DFT results

[PBE] Nb2GaC MAX phase (space group P63/mmc), neutral Nb vacancy, 32-atom cell: DOS near EF (about ±0.4 eV) = 0.415 states/eV per atom
[PBE+D3(BJ)] Al1 Cu1 (space group C2/m, monoclinic) (remark: doubtful): DOS near EF (about ±0.4 eV) = 0.331 states/eV per atom
[PET-OMat-S (machine-learned potential)] Ge2 S5 Sc2 (space group P3̄m1, trigonal) (remark: doubtful: it includes the strain energy of another functional's geometry): ΔHf = -1.10 eV/atom
[LDA] r-BN, neutral interstitial O, 50-atom cell, N-rich (remark: doubtful: it includes the strain energy of another functional's geometry): energy of formation = 1.22 eV
[PBE+D3(BJ)] Hg1 I4 Mg1 (space group P2₁/m, monoclinic), neutral I vacancy (site 3 of 4), 24-atom cell: mean radial shift ⟨Δr⟩ of the defect's first neighbours (negative if inward) = 1.624 Å, maximum atomic displacement in the host lattice = 2.102 Å
[PBE] C2 Si1 Zr1 (space group P3m1, trigonal), neutral C vacancy (site 3 of 6), 36-atom cell: mean radial shift ⟨Δr⟩ of the defect's first neighbours (negative if inward) = 0.141 Å, maximum atomic displacement in the host lattice = 0.203 Å
[HSE06@PBE] Ge1 O4 Si1 (space group P2₁, monoclinic), (001) surface, 7.0 Å film: conduction band minimum below the vacuum level = 4.54 eV
[revPBE] Hf (space group P6/mmm, hexagonal), (0001) surface, 10.1 Å film: vacuum work function = 3.11 eV [measured: Hf (P63/mmc): work function 3.53 eV (Richardson plot, bulk metal, thermionic emission)]